Calculated properties

## tetragonal ZnNi4La2Si3 (P-4m2, #115)
r2SCAN results
bulk modulus B0: 125 GPa

## triclinic V4MgO10 (P-1, #2)
r2SCAN+U results
bulk modulus B0: 74 GPa

## FePO4·H2O (C2/c)
r2SCAN+U results
bulk modulus B0: 74 GPa

## hexagonal ordered GaTe0.5S0.5 (P-6m2, #187)
r2SCAN+rVV10 results
bulk modulus B0: 30 GPa

## Mn2Fe3Al4 (C2/m)
r2SCAN results
bulk modulus B0: 110 GPa

## trigonal In2MgY3 (P-3m1, #164)
r2SCAN+rVV10 results
bulk modulus B0: 60 GPa

## monoclinic Al3AgAs2Te2 (C2, #5)
r2SCAN+rVV10 results
bulk modulus B0: 62 GPa

## Zn2NiSeO6 (R3)
r2SCAN+U results
bulk modulus B0: 152 GPa